Computed values

Task: estimate the r²SCAN result for SrCaPb (space group Pnma).
Answer: distance from the electrons' edge to the other spin's 0.00 eV, electrons' distance to the next band at their edge 0.41 eV, holes' least distance to the next band, among the states near their edge 0.23 eV, hole mass in the lightest direction 0.16 mₑ, hole mass in the heaviest direction 1.82 mₑ and distance from the holes' edge to the other spin's 0.00 eV

Q: What does a calculation of effective masses (r2SCAN on HSE06's structure, without spin-orbit coupling) give for Li13P4N10Br3 (space group Fm-3m)?
A: The distance from the electrons' edge to the other spin's is 0.00 eV, the electrons' distance to the next band at their edge is 1.09 eV, the holes' least distance to the next band, among the states near their edge is 0.08 eV, the hole mass in the lightest direction is 3.57 mₑ, the hole mass in the heaviest direction is 3.57 mₑ and the distance from the holes' edge to the other spin's is 0.00 eV.

Task: estimate the a calculation of effective masses (r2SCAN on HSE06+D3's structure, without spin-orbit coupling) result for Bi2In4S9 (space group P21/m).
Answer: distance from the electrons' edge to the other spin's 0.00 eV, electrons' distance to the next band at their edge 0.22 eV, holes' least distance to the next band, among the states near their edge 0.01 eV, hole mass in the lightest direction 0.93 mₑ, hole mass in the heaviest direction 5.60 mₑ and distance from the holes' edge to the other spin's 0.00 eV

Q: What does a calculation of effective masses (r2SCAN on HSE06's structure, without spin-orbit coupling) give for AgPtPS2 (space group P21/c)?
A: The distance from the electrons' edge to the other spin's is 0.00 eV, the electrons' distance to the next band at their edge is 0.25 eV, the holes' least distance to the next band, among the states near their edge is 0.00 eV, the hole mass in the lightest direction is 0.92 mₑ, the hole mass in the heaviest direction is 2.73 mₑ and the distance from the holes' edge to the other spin's is 0.00 eV.

Task: estimate the r²SCAN result for AgBiI4 (space group Imma).
Answer: distance from the electrons' edge to the other spin's 0.00 eV, electrons' distance to the next band at their edge 0.52 eV, holes' least distance to the next band, among the states near their edge 0.00 eV, hole mass in the lightest direction 0.53 mₑ, hole mass in the heaviest direction 15.67 mₑ and distance from the holes' edge to the other spin's 0.00 eV

Q: What does r²SCAN give for Cs2AgBiBr6 (space group Fm-3m)?
A: The distance from the electrons' edge to the other spin's is 0.00 eV, the electrons' distance to the next band at their edge is 2.25 eV, the holes' least distance to the next band, among the states near their edge is 0.56 eV, the hole mass in the lightest direction is 0.41 mₑ, the hole mass in the heaviest direction is 0.41 mₑ and the distance from the holes' edge to the other spin's is 0.00 eV.

Q: What does a calculation of effective masses (r2SCAN on HSE06's structure, without spin-orbit coupling) give for Mg2SnGeN4 (space group Pc)?
A: The distance from the electrons' edge to the other spin's is 0.00 eV, the electrons' distance to the next band at their edge is 2.40 eV, the holes' least distance to the next band, among the states near their edge is 0.03 eV, the hole mass in the lightest direction is 0.49 mₑ, the hole mass in the heaviest direction is 3.26 mₑ and the distance from the holes' edge to the other spin's is 0.00 eV.

Task: estimate the a calculation of effective masses (r2SCAN on HSE06's structure, without spin-orbit coupling) result for Mg2GaPN4 (space group Pmn21).
Answer: distance from the electrons' edge to the other spin's 0.00 eV, electrons' distance to the next band at their edge 1.54 eV, holes' least distance to the next band, among the states near their edge 0.41 eV, hole mass in the lightest direction 0.72 mₑ, hole mass in the heaviest direction 11.51 mₑ and distance from the holes' edge to the other spin's 0.00 eV

Q: What does a calculation of effective masses (r2SCAN on HSE06's structure, without spin-orbit coupling) give for LaLu3S6 (space group P21/m)?
A: The distance from the electrons' edge to the other spin's is 0.00 eV, the electrons' distance to the next band at their edge is 1.00 eV, the holes' least distance to the next band, among the states near their edge is 0.35 eV, the hole mass in the lightest direction is 0.31 mₑ, the hole mass in the heaviest direction is 1.57 mₑ and the distance from the holes' edge to the other spin's is 0.00 eV.

Q: What does a calculation of effective masses (r2SCAN on HSE06's structure, without spin-orbit coupling) give for Ag3PS4 (space group Pmn21)?
A: The distance from the electrons' edge to the other spin's is 0.00 eV, the electrons' distance to the next band at their edge is 1.10 eV, the holes' least distance to the next band, among the states near their edge is 0.28 eV, the hole mass in the lightest direction is 0.56 mₑ, the hole mass in the heaviest direction is 1.87 mₑ and the distance from the holes' edge to the other spin's is 0.00 eV.

Task: estimate the a calculation of effective masses (r2SCAN on HSE06's structure, without spin-orbit coupling) result for GaAl2N3 (space group Cm).
Answer: distance from the electrons' edge to the other spin's 0.00 eV, electrons' distance to the next band at their edge 1.90 eV, holes' least distance to the next band, among the states near their edge 0.00 eV, hole mass in the lightest direction 1.49 mₑ, hole mass in the heaviest direction 3.04 mₑ and distance from the holes' edge to the other spin's 0.00 eV

Task: estimate the r²SCAN result for ScP5 (space group P21/m).
Answer: distance from the electrons' edge to the other spin's 0.00 eV, electrons' distance to the next band at their edge 0.77 eV, holes' least distance to the next band, among the states near their edge 0.01 eV, hole mass in the lightest direction 0.41 mₑ, hole mass in the heaviest direction 1.25 mₑ and distance from the holes' edge to the other spin's 0.00 eV

Task: estimate the a calculation of effective masses (r2SCAN on HSE06's structure, without spin-orbit coupling) result for Na2MgSiO4 (space group Pc).
Answer: distance from the electrons' edge to the other spin's 0.00 eV, electrons' distance to the next band at their edge 3.03 eV, holes' least distance to the next band, among the states near their edge 0.01 eV, hole mass in the lightest direction 3.82 mₑ, hole mass in the heaviest direction 13.09 mₑ and distance from the holes' edge to the other spin's 0.00 eV

Q: What does a calculation of effective masses (r2SCAN on HSE06's structure, without spin-orbit coupling) give for Zn4SeS3 (space group I-42m)?
A: The distance from the electrons' edge to the other spin's is 0.00 eV, the electrons' distance to the next band at their edge is 1.28 eV, the holes' least distance to the next band, among the states near their edge is 0.00 eV, the hole mass in the lightest direction is 0.77 mₑ, the hole mass in the heaviest direction is 0.78 mₑ and the distance from the holes' edge to the other spin's is 0.00 eV.

Task: estimate the a calculation of effective masses (r2SCAN on HSE06's structure, without spin-orbit coupling) result for InAlN2 (space group Pna21).
Answer: distance from the electrons' edge to the other spin's 0.00 eV, electrons' distance to the next band at their edge 2.63 eV, holes' least distance to the next band, among the states near their edge 0.00 eV, hole mass in the lightest direction 1.42 mₑ, hole mass in the heaviest direction 2.60 mₑ and distance from the holes' edge to the other spin's 0.00 eV

Q: What does a calculation of effective masses (r2SCAN on HSE06's structure, without spin-orbit coupling) give for RbBaPS4 (space group Pnma)?
A: The distance from the electrons' edge to the other spin's is 0.00 eV, the electrons' distance to the next band at their edge is 0.22 eV, the holes' least distance to the next band, among the states near their edge is 0.00 eV, the hole mass in the lightest direction is 0.68 mₑ, the hole mass in the heaviest direction is 10.4 mₑ and the distance from the holes' edge to the other spin's is 0.00 eV.

Task: estimate the a calculation of effective masses (r2SCAN on HSE06+D3's structure, without spin-orbit coupling) result for wurtzite-stannite Cu2ZnGeS4.
Answer: distance from the electrons' edge to the other spin's 0.00 eV, electrons' distance to the next band at their edge 0.48 eV, holes' least distance to the next band, among the states near their edge 0.13 eV, hole mass in the lightest direction 0.42 mₑ, hole mass in the heaviest direction 2.39 mₑ and distance from the holes' edge to the other spin's 0.00 eV

Q: What does a calculation of effective masses (r2SCAN on HSE06's structure, without spin-orbit coupling) give for Cu3PS4 (space group Pmn21)?
A: The distance from the electrons' edge to the other spin's is 0.00 eV, the electrons' distance to the next band at their edge is 0.38 eV, the holes' least distance to the next band, among the states near their edge is 0.00 eV, the hole mass in the lightest direction is 0.77 mₑ, the hole mass in the heaviest direction is 1.54 mₑ and the distance from the holes' edge to the other spin's is 0.00 eV.

Task: estimate the r²SCAN result for tetradymite (Bi2Te2S).
Answer: distance from the electrons' edge to the other spin's 0.00 eV, electrons' distance to the next band at their edge 0.70 eV, holes' least distance to the next band, among the states near their edge 0.79 eV, hole mass in the lightest direction 0.16 mₑ, hole mass in the heaviest direction 0.20 mₑ and distance from the holes' edge to the other spin's 0.00 eV

Q: What does a calculation of effective masses (r2SCAN on HSE06's structure, without spin-orbit coupling) give for Zn2SnS4 (space group I-4)?
A: The distance from the electrons' edge to the other spin's is 0.00 eV, the electrons' distance to the next band at their edge is 1.41 eV, the holes' least distance to the next band, among the states near their edge is 0.00 eV, the hole mass in the lightest direction is 0.83 mₑ, the hole mass in the heaviest direction is 1.06 mₑ and the distance from the holes' edge to the other spin's is 0.00 eV.

Q: What does a calculation of effective masses (r2SCAN on HSE06's structure, without spin-orbit coupling) give for GeSiS4 (space group I-4)?
A: The distance from the electrons' edge to the other spin's is 0.00 eV, the electrons' distance to the next band at their edge is 1.32 eV, the holes' least distance to the next band, among the states near their edge is 0.20 eV, the hole mass in the lightest direction is 1.61 mₑ, the hole mass in the heaviest direction is 1.62 mₑ and the distance from the holes' edge to the other spin's is 0.00 eV.

Q: What does a calculation of effective masses (r2SCAN on HSE06's structure, without spin-orbit coupling) give for Li2SrSiO4 (space group P3121)?
A: The distance from the electrons' edge to the other spin's is 0.00 eV, the electrons' distance to the next band at their edge is 0.74 eV, the holes' least distance to the next band, among the states near their edge is 0.00 eV, the hole mass in the lightest direction is 4.75 mₑ, the hole mass in the heaviest direction is 7.96 mₑ and the distance from the holes' edge to the other spin's is 0.00 eV.